DFT results

crystal	space group	method	result
Zn₂Co₂Mn	No. 92	DFT (r2SCAN)	largest atomic magnetic moment 3.69 μB; μ_0M_s 1.30 T; spin polarization ratio at the Fermi energy (absolute value) 1 %; magnetic energy difference ΔE = E_other − E_FM (lowest-energy other order) 87 meV per magnetic atom
CoCuNa₄S₄	No. 23	DFT (r2SCAN)	largest atomic magnetic moment 2.45 μB; μ_0M_s 0.00 T; magnetic energy difference ΔE = E_other − E_FM (lowest-energy other order) -15 meV per magnetic atom
Be₂Ir₂Gd	No. 139	DFT (r2SCAN)	heat of formation -0.7 eV/atom
PdRhFe₂	No. 123	DFT (r2SCAN)	ρ_calc 9.78 g cm⁻³; energy above the convex hull of competing phases 67 meV atom⁻¹; atomisation energy per atom 4.85 eV/atom; D(E_F) 0.77 per eV per atom
InBiS₂	No. 11	r2SCAN+rVV10	heat of formation -0.6 eV/atom
Rb2AgFeCl6	R3m	hybrid DFT (HSE06)	E_g (HSE06) 0.00 eV
KPF₆	No. 148	hybrid DFT (HSE06)	magnetic moment per atom 0.0 μB/atom
W₆TaGe	No. 140	DFT (r2SCAN)	cell volume per atom 16 Å³/atom
IrLi₄O₅	No. 87	DFT (r2SCAN)	heat of formation -1.6 eV/atom
Fe₃Co₆Si₃O₁₆	No. 5	DFT (r2SCAN)	calculated E_g (direct) 0.53 eV
TiCrF₅	No. 15	r2SCAN+U	current spin polarization P (maximized over direction) 0.0 %; maximum altermagnetic spin splitting 0.00 eV; mean altermagnetic band splitting 0.000 eV
AgCs₃Cl₄	No. 5	DFT (r2SCAN)	magnetic moment per atom 0.0 μB/atom
LiYTeS	R3m	hybrid DFT (HSE06)	magnetic moment per atom 0.0 μB/atom
BiBeBa₂N	No. 11	r2SCAN+rVV10	incompressibility 23 GPa
GdRb₃Cs₆Te₆	No. 1	DFT (PBE)	heat of formation -1.1 eV/atom
Th₂PN₂	No. 12	DFT (r2SCAN)	cell volume per atom 21 Å³/atom